Calculated properties

* SnGa₂Ni₅ (I4/mmm): r²SCAN E_f -0.24 eV atom⁻¹
* Ca16Mg12Zn (Cm): r²SCAN density of states at the Fermi energy 0.79 per eV per atom
* Cu₂TiZr₂Hf (P4mm): r²SCAN volume-specific absorption cross-section σ_abs/V of a small sphere in H₂O (400–700 nm) 14 μm²/μm³, volume-specific absorption cross-section σ_abs/V of a small sphere in H₂O (700–1350 nm) 4.5 μm²/μm³
* RbCd4AsP2 (R-3m): r2SCAN+rVV10 shifted to the HSE06 gap ordinary-ray index of refraction at a wavelength of 589 nm 4.63, refractive index nc at 589 nm 4.17